Computed values

When P(CH$_3$)$_2$* → PCH$_3$* + CH$_3$* on the Al/Cu-terminated θ-CuAl$_2$(101) surface is calculated with r2SCAN+rVV10//rev-vdW-DF2 (remark: the same calculation in rev-vdW-DF2 missed its lab check; the surface itself rearranges), the transition-state energy relative to the adsorbed reactant is 1.66 eV.
We ran r2SCAN+rVV10 on a supported Pt2 cluster on the bare (10-10) facet of ZnO in the wurtzite (B4) structure (lowest form found, unreacted with the surface) (remark: this method missed its lab check; the intact adatom is only metastable) and found that its E$_b$/n relative to isolated adatoms (positive = attractive) is 0.62 eV and its energy to remove one atom from the cluster as an isolated adatom is 1.24 eV.
We ran r2SCAN+rVV10 on the Pt(111)/w-Al$_{0.67}$Sc$_{0.33}$N(0001)/Pt(111) capacitor in short circuit (8 cation planes thick, ordered alloy with zigzag chains of the rarer cation, fcc Pt strained to fit the film, abrupt single-domain model, polarized from bottom to top, with one added H atom in the layer of cation plane 3 from the bottom, one per 55 Å², neutral cell, planes counted from the interface that the polarization points away from) (remark: not checked against measurements) and found that its band shift due to the defect at cation plane 7, relative to E$_F$ is -0.18 eV and its band shift due to the defect at cation plane 8, relative to E$_F$ is -0.08 eV.
We ran PBEsol ΔSCF on r2SCAN+rVV10 geometries on a C atom (bonded to 2 H and 2 C; one of 2 alike) of intact adsorbed BuNH2 on hydroxylated anatase TiO2(001), with 4.7 terminal OH per nm² (coverage 0.78 per nm²) (remark: not checked against measurements; the real surface's full reconstruction is left out; at best metastable, as a reacted form is lower) and found that its core-level C 1s binding-energy shift (relative to C bonded to 2 H and 2 C in gaseous BuNH2, a mean over 2 such atoms) is -0.10 eV.
When the band of the Hf-F stretch of F bonded to Hf and Mo (3 modes per cell) at the reacting site after the step O-H* + MoF6 → O-MoF5* + HF on hydroxylated m-HfO$_2$(-111) surface (OH coverage: 2.3 nm⁻² terminal, 2.3 nm⁻² bridging) (1.3 nm² cell) is calculated with rev-vdW-DF2 (remark: such values missed their lab check in r2SCAN+rVV10; other bonds also changed, which the equation doesn't show; the product may have lower forms; less sure, as it couples to atoms that were held), the harmonic vibrational frequency (intensity-weighted average) is 454 cm⁻¹.
When substitutional aluminum on the silicon site in the vicinity of the polar-face 4H-SiC/SiO$_2$ interface (3.2 Å into the 4H-SiC from interface 1, the Si face, (0001), of 4H-SiC against SiO2) is calculated with HSE06 (remark: one site in one model; this method missed its lab check), the E(0/-1) − E$_V$ in terms of the 4H-SiC valence band edge is 0.17 eV.
When the surface reaction Si$_3$H$_8$_ad → SiH$_3$SiHSiH$_3$_ad + H_ad on Si-terminated WSi$_2$(112) (tetragonal phase) in the presence of 14.5 coadsorbed F per nm² (1.24 nm² cell) is calculated with optB88-vdW//rev-vdW-DF2 (remark: the same calculation in rev-vdW-DF2 missed its lab check on clean surfaces' barriers; the layer has a lower arrangement that the search missed; the surface itself rearranges; counts from the reactant's rearranged layer; the top may be too high, as its layer is in a higher form than the reactant's; may include a further rebuilding of the surface), the transition-state energy referenced to the vapor-phase reactant is 0.30 eV and the difference in gas-referenced transition-state energy between the covered and clean surfaces (covered − clean) is 0.54 eV.
We ran RPBE//rev-vdW-DF2 on Al(CH$_3$)$_3$* ⟶ Al(CH$_3$)$_2$* + CH$_3$* on Al/Co-terminated CoAl(110) with an Cl areal density of 6.6 atoms per nm² (0.91 nm² cell) (remark: this method puts whole depositions too far uphill) and found that its ΔE$_{rxn}$ (species adsorbed separately) is -0.11 eV.
When a C atom (bonded to H, 2 C and Ru; one of 5 alike) of intact adsorbed (benzene)(1,3-cyclohexadiene)ruthenium on Ru(0001) with a quarter monolayer of atomic oxygen adsorbed at hcp hollows in a (2×2) arrangement (coverage 0.99 per nm²) is calculated with RPBE ΔSCF on r2SCAN+rVV10 geometries (remark: its lab check passed, but had no case like this; partly dissociated, with a bond stretched by over 18%; at best metastable, as a reacted form is lower), the C 1s binding energy (referenced to the Fermi level, calibrated to one measured line) is 284.33 eV.
When P on the Cd site (P$_{\mathrm{Cd}}$) in ordered Mg$_{0.75}$Cd$_{0.25}$Te (P-43m, no. 215) (an ordered alloy) is calculated with r2SCAN+rVV10 with HSE06 band edges (remark: spin-orbit coupling matters here, and is left out; a charge may not be stable; the host's gap may be too narrow), the (3-/2-) thermodynamic transition level above the valence band edge is 2.62 eV and the (3-/2-) thermodynamic transition level below the conduction band edge is 0.14 eV.
We ran optB88-vdW on rev-vdW-DF2 geometries on an ordered monolayer of the carboxylic acid C12H24O3 (R-COOH → RCOO* + ½ H2, R = 11-hydroxyundecyl) on unmodified NiAl (110) surface (3.46 molecules per nm², 2 per cell) (remark: not checked against measurements) and found that its average reaction energy per adsorbate (uncoated surface and gas as reference, negative = favourable) is -2.96 eV.
We ran r2SCAN+rVV10 on Ca-doped layered hexagonal ZnO (16.7% of cation sites, layers held flat) (stress-free, one quasi-random Zn40Ca8O48 cell) (remark: the same calculation in HSE06 missed its lab check) and found that its theoretical energy gap (counting any defect levels) is 1.70 eV.
When arsenic on the gallium site near the Al$_2$O$_3$/arsenic-terminated GaAs(001) interface (2.5 Å into the GaAs from interface 2, the lower As-terminated (001) face of GaAs against Al2O3, at a site bonded to 4 As) is calculated with HSE06 (remark: one site in one model; a metastable level; this method missed its lab check; includes rebonding), the vertical CTL from q = +1 to q = 0 with respect to the GaAs VBM is 0.67 eV, the E$_{relax}$ after vertical transition (+1 → 0) is 0.55 eV and the mass-weighted displacement ΔQ between charge states +1 and 0 is 11.4 amu^½ Å.
When the etch step (*Ge)(*Si)SiF2 + F(g) → (*Ge)SiF3 + *Si• (F• breaking the Si-Si back bond; once the site has reacted with 1 F2; Ge in place of one of the site's Si neighbours) on Si(100)-(2×1), with one F on each dimer atom (1.18 nm² cell) is calculated with r2SCAN+rVV10 (remark: the path was followed in a higher electronic state), the product-state length of the new Si-F bond is 1.58 Å.
We ran HSE06-D3(BJ)//r2SCAN+rVV10 with a ωB97M-V cluster correction on the reaction O-H* + O-Ta(OEt)4* → (O)2Ta(OEt)3* + EtOH (later ligand exchange; following O-H* + Ta(OEt)5 → O-Ta(OEt)4* + EtOH; the grafted Ta is bonded to one O and one OH of the surface) on OH-terminated amorphous SiO$_2$ (4.1 OH nm⁻²) (1.45 nm² cell) (remark: not checked against measurements; one patch of a glass that a learned potential made) and found that its reaction energy to the separated products is 0.75 eV, its reaction energy to the adsorbed products, before desorption is -0.25 eV and its E$_{des}$ of the gas-phase product is 1.00 eV.
When Be on the B site complexed with a N vacancy (Be$_{\mathrm{B}}$–V$_{\mathrm{N}}$) in B1 N1 (F-43m, no. 216) (charge +1, spin 1/2, about C3v symmetry, nucleus: B with 4 N at 1.55 to 1.57 Å, 2.57 Å from the atom with the most spin, mean of 3 alike, the lower in isotropic coupling's size of 2 such) is calculated with HSE06, the ∫(ρ↑ − ρ↓) dV over the atom's Voronoi cell is 0.003 electrons, the integrated s spin density inside the atomic PAW sphere is 0.001 electrons and the integrated p spin density inside the atomic PAW sphere is 0.001 electrons.